First-principles data

ab initio molecular dynamics (r2SCAN, at a learned potential's melting point) run on half-Heusler MgNiBi (remark: with its light atoms made heavier) finished: AIMD mean atomic diffusivity in the liquid at the calculated Tm = 1.0 10⁻⁵ cm²/s
ab initio molecular dynamics (r2SCAN, at a learned potential's melting point) run on Sm2Au9Al14 (space group I4/mmm), temperature: melting, phases: both (remark: with its light atoms made heavier) finished: AIMD mean atomic diffusivity in the liquid at the calculated Tm = 2.1 10⁻⁵ cm²/s